Simulation summary

crystal; case; method; average distance between the defect C atom and 4 neighboring Al atoms [Å]
w-aluminium nitride; S–C complex (S_N–C_N), charge state 0, Cs symmetry; PBEsol at r²SCAN's lattice; 1.897